When a substitutional Ta impurity at the Ge site in rutile GeO$_{2}$ (space group P4$_{2}$/mnm, no. 136) (spin magnetic moments of 0 and 1 μB in charge states +1 and 0, respectively) is calculated with DD-r2SCAN (remark: such barriers missed their lab check, and real ones can be far lower), the classical barrier for electron capture at charge state +1 (configuration-coordinate diagram) is 0.00 eV and the Marcus barrier height for electron trapping at the defect with charge +1 is 0.00 eV.

We ran HISS on the Sn-F pair ($\mathrm{Sn_{Si}}$–$\mathrm{F_{O}}$) in α-quartz SiO$_{2}$ (space group P3$_{2}$21, no. 154) (total magnetization (μB): 0 for q = +1, 1 for q = 0, metastable minimum for q = +1) (remark: it has rearranged away from the named sites; one vibration describes it poorly; such barriers missed their lab check, and real ones can be far lower) and found that its classical barrier for electron capture at charge state +1 (configuration-coordinate diagram) is 1.71 eV, its Marcus barrier height for electron trapping at the defect with charge +1 is 0.55 eV, its classical hole trapping barrier from configuration-coordinate potential energy curves, defect charge 0 before capture is 1.97 eV and its E$_{b}$ (Marcus), hole capture, q = 0 is 0.62 eV.

When a substitutional Se impurity at the O site in zincite (ZnO) (spin magnetic moments of 0 and 1 μB in charge states +2 and +1, respectively) is calculated with HISS (remark: one vibration describes it poorly; such barriers missed their lab check, and real ones can be far lower), the classical hole trapping barrier from configuration-coordinate potential energy curves, defect charge +1 before capture is 0.67 eV.

When the Li-Al pair ($\mathrm{Li_{Ga}}$–$\mathrm{Al_{Ga}}$) in wurtzite GaN (space group P6$_{3}$mc, no. 186) (spin magnetic moments of 3 and 2 μB in charge states +1 and 0, respectively) is calculated with DD-r2SCAN (remark: the same atoms are lower as another defect; the spin is unsure; the carrier changes its orbital on the way; from an extrapolated curve; such barriers missed their lab check, and real ones can be far lower), the classical hole trapping barrier from configuration-coordinate potential energy curves, defect charge 0 before capture is 0.04 eV and the E$_{b}$ (Marcus), hole capture, q = 0 is 0.04 eV.

We ran HSE06 on the H-Al pair ($\mathrm{H_{i}}$–$\mathrm{Al_{Si}}$) in β-Si$_{3}$N$_{4}$ (total magnetization (μB): 0 for q = 0, 1 for q = -1, metastable minimum for q = -1) (remark: one charge is never the lowest (negative U); from an extrapolated curve; such barriers missed their lab check, and real ones can be far lower) and found that its classical barrier for electron capture at charge state 0 (configuration-coordinate diagram) is 0.32 eV and its Marcus barrier height for electron trapping at the defect with charge 0 is 0.35 eV.

We ran HISS on a substitutional Te impurity at the O site in cubic In$_{2}$O$_{3}$ (spin magnetic moments of 1 and 0 μB in charge states +5 and +4, respectively) (remark: one charge is never the lowest (negative U); it has rearranged away from the named sites; an unsure charge correction; the host also self-traps holes; such barriers missed their lab check, and real ones can be far lower) and found that its classical hole trapping barrier from configuration-coordinate potential energy curves, defect charge +4 before capture is 0.00 eV and its E$_{b}$ (Marcus), hole capture, q = +4 is 0.00 eV.

When Sb on Si's site next to Sb on Si's site in diamond cubic Si (space group Fd-3m) (net spin 0 μB at charge +2 and 1 μB at charge +1) is calculated with HISS (remark: the pair isn't bound at some charges; depends on the cell's size; from an extrapolated curve; such barriers missed their lab check, and real ones can be far lower), the classical barrier for electron capture at charge state +2 (configuration-coordinate diagram) is 1.91 eV.

When Sn on Ga's site next to a vacancy of As in zinc-blende GaAs (space group F-43m) (net spin 1 μB at charge +1 and 0 μB at charge 0, in a metastable form at charge +1) is calculated with r2SCAN (remark: one charge is never the lowest (negative U); one vibration describes it poorly; such barriers missed their lab check, and real ones can be far lower), the classical barrier for electron capture at charge state +1 (configuration-coordinate diagram) is 0.06 eV.

We ran r2SCAN on Co on Ti's site in rutile TiO2 (space group P42/mnm) (net spin 1 μB at charge 0 and 2 μB at charge -1, in a metastable form at charge -1) (remark: the same atoms are lower as another defect; a lower electronic state was found; depends on the cell's size; the host also self-traps holes; such barriers missed their lab check, and real ones can be far lower) and found that its classical hole trapping barrier from configuration-coordinate potential energy curves, defect charge -1 before capture is 0.01 eV and its E$_{b}$ (Marcus), hole capture, q = -1 is 0.01 eV.

We ran HISS on a N interstitial defect in α-Al$_{2}$O$_{3}$ (spin magnetic moments of 0 and 1 μB in charge states +3 and +2, respectively) (remark: the same atoms are lower as another defect; the carrier changes its orbital on the way; such barriers missed their lab check, and real ones can be far lower) and found that its classical hole trapping barrier from configuration-coordinate potential energy curves, defect charge +2 before capture is 0.17 eV.

When the vacancy-Be pair ($\mathrm{v_{C}}$–$\mathrm{Be_{C}}$) in C (space group Fd-3m, no. 227) (spin magnetic moments of 1 and 0 μB in charge states +1 and 0, respectively) is calculated with DD-r2SCAN (remark: such barriers missed their lab check, and real ones can be far lower), the classical hole trapping barrier from configuration-coordinate potential energy curves, defect charge 0 before capture is 0.00 eV and the E$_{b}$ (Marcus), hole capture, q = 0 is 0.00 eV.

When a pair made of a H interstitial defect and a substitutional vanadium impurity at the Si site in 4H-SiC (space group P6$_{3}$mc, no. 186) (hexagonal Si site, spin moment 2 μB in charge state 0 and 1 μB in charge state -1, metastable in charge state 0) is calculated with r2SCAN (remark: a lower electronic state was found; the carrier moves to other atoms on the way, and a lower barrier may exist; one vibration describes it poorly; such barriers missed their lab check, and real ones can be far lower), the classical hole trapping barrier from configuration-coordinate potential energy curves, defect charge -1 before capture is 0.03 eV.

We ran DD-r2SCAN on the vacancy-Ti pair ($\mathrm{v_{O}}$–$\mathrm{Ti_{Hf}}$) in monoclinic HfO$_{2}$ (space group P2$_{1}$/c, no. 14) (O site surrounded by 3 Hf atoms averaging 2.08 Å away, m$_{tot}$(q = +1) = 1 μB, m$_{tot}$(q = 0) = 2 μB) (remark: a real capture probably passes through an excited state; such barriers missed their lab check, and real ones can be far lower) and found that its classical barrier for electron capture at charge state +1 (configuration-coordinate diagram) is 0.23 eV and its Marcus barrier height for electron trapping at the defect with charge +1 is 0.18 eV.

We ran r2SCAN on a missing Hf atom in hafnium zirconium oxide (HfZrO$_{4}$) (space group Pc, no. 7) (spin magnetic moments of 0 and 1 μB in charge states 0 and -1, respectively) (remark: the same atoms are lower as another defect; a lower electronic state was found; the carrier changes its orbital on the way; one vibration describes it poorly; the host also self-traps holes; such barriers missed their lab check, and real ones can be far lower) and found that its classical hole trapping barrier from configuration-coordinate potential energy curves, defect charge -1 before capture is 0.45 eV.

We ran HSE06 on a H interstitial defect in cubic BN (total magnetization (μB): 1 for q = 0, 0 for q = -1, metastable minimum for q = -1) (remark: such barriers missed their lab check, and real ones can be far lower) and found that its classical barrier for electron capture at charge state 0 (configuration-coordinate diagram) is 0.04 eV and its Marcus barrier height for electron trapping at the defect with charge 0 is 0.04 eV.

We ran HISS on the vacancy-Ti pair ($\mathrm{v_{O}}$–$\mathrm{Ti_{Ga}}$) in beta-Ga$_{2}$O$_{3}$ (space group C2/m, no. 12) (mean bond lengths 2.00 Å to the 6 O neighbours of the Ga site and 1.87 Å to the 3 Ga neighbours of the O site, net magnetization 0 μB at charge +1 and 1 μB at charge 0) (remark: the pair isn't bound at some charges; from an extrapolated curve; such barriers missed their lab check, and real ones can be far lower) and found that its classical barrier for electron capture at charge state +1 (configuration-coordinate diagram) is 0.06 eV.

When a vacancy of La in rhombohedral LaAlO3 (space group R-3c) (net spin 3 μB at charge 0 and 2 μB at charge -1) is calculated with HISS (remark: the spin is unsure; from an extrapolated curve; such barriers missed their lab check, and real ones can be far lower), the classical barrier for electron capture at charge state 0 (configuration-coordinate diagram) is 2.15 eV, the Marcus barrier height for electron trapping at the defect with charge 0 is 2.40 eV, the classical hole trapping barrier from configuration-coordinate potential energy curves, defect charge -1 before capture is 0.02 eV and the E$_{b}$ (Marcus), hole capture, q = -1 is 0.03 eV.

We ran DD-r2SCAN on Co on Si's site in Si2N2O (space group Cmc21) (net spin 6 μB at charge +1 and 5 μB at charge 0) (remark: from an extrapolated curve; such barriers missed their lab check, and real ones can be far lower) and found that its classical hole trapping barrier from configuration-coordinate potential energy curves, defect charge 0 before capture is 0.03 eV.

When Cr on La's site in hexagonal La2O3 (space group P-3m1) (net spin 1 μB at charge +2 and 2 μB at charge +1) is calculated with HISS (remark: such barriers missed their lab check, and real ones can be far lower), the classical barrier for electron capture at charge state +2 (configuration-coordinate diagram) is 1.87 eV and the Marcus barrier height for electron trapping at the defect with charge +2 is 1.81 eV.

When the vacancy-Mg pair ($\mathrm{v_{Al}}$–$\mathrm{Mg_{Al}}$) in w-AlN (spin magnetic moments of 3 and 2 μB in charge states -1 and -2, respectively) is calculated with r2SCAN (remark: the spin is unsure; the pair isn't bound at some charges; from an extrapolated curve; such barriers missed their lab check, and real ones can be far lower), the classical hole trapping barrier from configuration-coordinate potential energy curves, defect charge -2 before capture is 0.91 eV.

We ran r2SCAN on P on Se's site in zinc-blende ZnSe (space group F-43m) (net spin 0 μB at charge +1 and 1 μB at charge 0) (remark: one vibration describes it poorly; one charge would lose its carrier to a band; from an extrapolated curve; such barriers missed their lab check, and real ones can be far lower) and found that its classical hole trapping barrier from configuration-coordinate potential energy curves, defect charge 0 before capture is 0.83 eV.

When the vacancy-Sn pair ($\mathrm{v_{Ga}}$–$\mathrm{Sn_{Ga}}$) in indium gallium zinc oxide (InGaZnO$_{4}$) (space group P2/m, no. 10) (ordered-cation model, N↑ − N↓ equivalent to 1 μB at q = -1 and 0 μB at q = -2) is calculated with HISS (remark: one charge is never the lowest (negative U); from an extrapolated curve; such barriers missed their lab check, and real ones can be far lower), the classical hole trapping barrier from configuration-coordinate potential energy curves, defect charge -2 before capture is 0.17 eV.

When a substitutional Mo impurity at the Ga site in zincblende GaP (space group F-43m, no. 216) (spin magnetic moments of 2 and 1 μB in charge states +1 and 0, respectively) is calculated with r2SCAN (remark: such barriers missed their lab check, and real ones can be far lower), the classical hole trapping barrier from configuration-coordinate potential energy curves, defect charge 0 before capture is 1.41 eV and the E$_{b}$ (Marcus), hole capture, q = 0 is 1.28 eV.

When a substitutional N impurity at the O site in zircon (ZrSiO$_{4}$) (spin magnetic moments of 1 and 0 μB in charge states 0 and -1, respectively) is calculated with HSE06 (remark: from an extrapolated curve; such barriers missed their lab check, and real ones can be far lower), the classical hole trapping barrier from configuration-coordinate potential energy curves, defect charge -1 before capture is 0.34 eV.

We ran HSE06 on a substitutional N impurity at the O site in HfSiO$_{4}$ (space group I4$_{1}$/amd, no. 141) (total magnetization (μB): 0 for q = +5, 1 for q = +4, metastable minimum for q = +4) (remark: it has rearranged away from the named sites; the same atoms are lower as another defect; a lower electronic state was found; an unsure charge correction; one vibration describes it poorly; such barriers missed their lab check, and real ones can be far lower) and found that its classical hole trapping barrier from configuration-coordinate potential energy curves, defect charge +4 before capture is 1.26 eV.

When a substitutional Ge impurity at the Mg site in rocksalt MgO (spin magnetic moments of 0 and 1 μB in charge states +2 and +1, respectively) is calculated with HISS (remark: one charge is never the lowest (negative U); from an extrapolated curve; such barriers missed their lab check, and real ones can be far lower), the classical barrier for electron capture at charge state +2 (configuration-coordinate diagram) is 0.01 eV, the Marcus barrier height for electron trapping at the defect with charge +2 is 0.00 eV and the E$_{b}$ (Marcus), hole capture, q = +1 is 1.06 eV.